DFT results

Mobile electrons in Zn$_{2}$Al$_{2}$S$_{5}$ (#4) was studied in HSE06 + spin-orbit coupling, where its maximum PF/τ at 300 K with a Seebeck coefficient of at least 100 μV/K in magnitude equals 2.1 ×10¹⁰ W/(m K² s).
Within r²SCAN, KAg2PS4 (I-42m) is found to have an average on-site harmonic force constant for potassium of 31 N/m, an average on-site harmonic force constant for silver of 37 N/m, an average on-site harmonic force constant for phosphorus of 344 N/m and an average on-site harmonic force constant for sulfur of 140 N/m.
Within r2SCAN+rVV10, Ba$_{5}$Sb$_{4}$ (#64) is found to have a high-frequency edge of the phonon DOS of 159 cm-1, an arithmetic mean of the phonon frequencies of 81 cm-1, an equivalent Debye temperature for the first phonon frequency moment of 156 K, a maximum phonon gap width Δω$_{max}$ of 24 cm-1, a phonon zero-point energy E$_{ZP}$ of 15.1 meV atom⁻¹ and a specific isochoric heat capacity c$_{v}$ at T = 298 K of 0.189 kJ/(kg K).
h-BN (at a temperature of 600 K) was studied in r2SCAN+rVV10, where its κ$_{L}$,a equals 190 W m-1 K-1, its lattice thermal conductivity along the b axis equals 190 W m-1 K-1 and its lattice thermal conductivity along [001] equals 3.9 W m-1 K-1.
Within r²SCAN, Ca3La4O9 (R3) (remark: has imaginary modes; without LO-TO splitting) is found to have an ω$_{max}$(Γ) of 603 cm-1.
MgPTe$_{3}$ (#12) was studied in r2SCAN+rVV10, where its high-frequency edge of the phonon DOS equals 417 cm-1, its arithmetic mean of the phonon frequencies equals 162 cm-1, its equivalent Debye temperature for the first phonon frequency moment equals 310 K, its maximum phonon gap width Δω$_{max}$ equals 68 cm-1, its phonon zero-point energy E$_{ZP}$ equals 30.0 meV atom⁻¹ and its specific isochoric heat capacity c$_{v}$ at T = 298 K equals 0.265 kJ/(kg K).
KNiGa2(PO4)3·2H2O (C2/c, No. 15) was studied in r2SCAN+U, where its K root mean square displacement (1D RMSD) at 0 K equals 0.081 Å, its Ni root mean square displacement (1D RMSD) at 0 K equals 0.043 Å, its Ga root mean square displacement (1D RMSD) at 0 K equals 0.037 Å, its H root mean square displacement (1D RMSD) at 0 K equals 0.139 Å, its P root mean square displacement (1D RMSD) at 0 K equals 0.041 Å and its O root mean square displacement (1D RMSD) at 0 K equals 0.061 Å.
Holes in cubic double perovskite Ba$_{2}$YTaO$_{6}$ was studied in HSE06 + spin-orbit coupling, where its S (300 K, doping 1e+18 cm⁻³) equals 744 μV/K, its S (300 K, doping 1e+19 cm⁻³) equals 546 μV/K, its S (300 K, doping 1e+20 cm⁻³) equals 349 μV/K and its S (300 K, doping 1e+21 cm⁻³) equals 163 μV/K.